- MoVS₄, neutral sulfur monovacancy (v_S) (next to 2 Mo and 1 V) in a sheet, relative to the pure elements, supercell of 36 atoms: N12 (remark: doubtful: it includes the strain energy of another functional's geometry) defect formation enthalpy ΔHf 2.14 eV
- Pd₁₂AuSn₃ (P4/mmm), cobalt at the palladium position (Co_Pd) (site 2 of 5), 1/24 substitution: DFT-r2SCAN a-axis lattice constant 4.000 Å, c 15.84 Å, average distance from the impurity site to the 12 nearest atoms 2.784 Å, atomic volume change ΔΩ/Ω0 -0.428 %
- Hf3SnSe6Te2 (Cm), sheet, 2 layers: r²SCAN+D3(BJ) (remark: doubtful) WF 5.56 eV
- Ba₅Ga₂Bi₅ (C2/m), (110) surface plane, film thickness 4.5 Å: DFT (LDA) density of states within about 0.2 eV of the Fermi energy 0.419 states/eV per atom
- CoPdSi (P4/nmm), (100) surface plane, film thickness 3.5 Å: DFT-r2SCAN total magnetic moment per atom 0.51 μB per atom
- Ir6Al2B (Fm-3m): rMS-RPBEl density of states within about 0.2 eV of the Fermi energy 0.561 states/eV per atom
- MgNiO₃ (R-3), (0001) surface plane, film thickness 4.5 Å: HISS calculated minimum vertical band gap 4.034 eV
- K₃Ta₂PbO₉ (P-3m1), yttrium at the potassium position (Y_K) (site 1 of 2), 1/6 substitution: vdW-DF-cx density of states within about 0.4 eV of the Fermi energy 0.001 states/eV per atom
- Pt8PdAl2 (C2/m), (001) surface, 11.9 Å film: DFT-r2SCAN surface energy γ 1.94 J m⁻²
- Ba₂MgF₆ (P-3m1): SevenNet-0 (machine-learned potential) single-crystal elastic constant C44 31.93 GPa, νH 0.304, longitudinal acoustic velocity (polycrystalline average) 4.680 km/s, aggregate shear-wave velocity VS 2.482 km/s, elastic-constant Debye temperature TD 334.7 K
- Pd8ZnIn2 (C2/m), (110) surface, 3.9 Å film: DFT-HSE06 calculated band-gap energy 0.00 eV
- Zr₅CN₄ (Immm), (010) surface plane, film thickness 6.9 Å: DFT-PBEsol calculated band-gap energy 0.00 eV
- InAlB2P4 (Pmm2), Zn substituting for In, 1 in 4: EV93 calculated ε(lowest unoccupied) − ε(highest occupied) 0.000 eV
- LiZrMn2Se6 (P-3m1): r²SCAN+rVV10 density of states within about 0.4 eV of the Fermi energy 0.301 states/eV per atom, spin polarisation in the vicinity of the Fermi level 90.74 %, max. atomic spin moment ms 3.778 Bohr magnetons
- IrCu, (100) slab, approx. thickness: 11 Å, orientation: {111} (parent cubic basis), substitution: Pt for outermost Cu: DFT-HSE06 calculated band-gap energy 0.00 eV
- CaInO2Cl (C2/m), (100) surface, 21.6 Å film: DFT-PBEsol calculated minimum vertical band gap 2.102 eV
- Zr₃Ga₃Al (C2/m), (100) surface plane, film thickness 9.7 Å: DFT (LDA) density of states within about 0.2 eV of the Fermi energy 0.482 states/eV per atom
- CoPtNi3Al5 (P4mm), Ga substituting for Al (site 5 of 5), 1 in 20: DFT-PBEsol energy of substitution 0.51 eV
- MgZr4Cu (P4/mmm), neutral Cu vacancy, 24-atom cell, from the pure elements: DFT (LDA) (remark: doubtful: it includes the strain energy of another functional's geometry) defect formation enthalpy ΔHf 1.18 eV
- ZrPtGe (Pnma), (010) surface, 7.9 Å film: r²SCAN+D3(BJ)-ATM surface energy γ 2.35 J m⁻²
- Cs₂BeO₂ (C2/m): LAK effective mass of electrons 0.43 mₑ
- CaPtP (P-3m1), neutral phosphorus monovacancy (V_P), 54-atom supercell: DFT-HSE06 density of states within about 0.4 eV of the Fermi energy 0.433 states/eV per atom
- copper(I) tetracyanoborate (CuBC₄N₄) (P-43m), chlorine at the copper position (Cl_Cu), 1/4 substitution: MACE-MPA-0 (machine-learned potential) energy of substitution 2.84 eV
- Cu₂ZnSnSSe₃ (P1), bromine at the sulfur position (Br_S), 1/4 substitution: DFT-r2SCAN (remark: doubtful) energy of substitution 0.73 eV
- LaCoAl6 (P4/mmm), Ge substituting for Al (5-fold site), 1 in 24: r²SCAN+SOC energy of substitution -0.70 eV
- MgPdAu₆ (Fmmm), (110) surface plane, film thickness 4.7 Å: DFT-r2SCAN density of states within about 0.2 eV of the Fermi energy 0.276 states/eV per atom
- V₂CdCl₆ (C2/m), niobium at the vanadium position (Nb_V), 1/6 substitution: rVV10 (remark: not the ground state) max. atomic spin moment ms 2.551 Bohr magnetons
- InGaAlB₂Sb₅ (Cm): r²SCAN-L density of states within about 0.4 eV of the Fermi energy 0.051 states/eV per atom
- Rh4ZnGe2 (P4/mmm), neutral Rh vacancy, 28-atom cell: DFT-r2SCAN average outward displacement of the defect's nearest neighbors -0.031 Å, displacement d_max of the most displaced host atom 0.126 Å
- Ti3NbN (Pm-3m), neutral Nb interstitial, 35-atom cell, from the pure elements: DFT-r2SCAN defect formation enthalpy ΔHf 5.02 eV
- Cu₆Zn (R-3): r²SCAN+SOC density of states within about 0.4 eV of the Fermi energy 0.290 states/eV per atom
- In3GaAl2As5P (Cm): DFT-r2SCAN hole eff. mass (directional harmonic avg.) 0.168 mₑ, alloy formation enthalpy from the Cm parent compounds In₃GaAl₂As₆ and In₃GaAl₂P₆ -0.213 meV per atom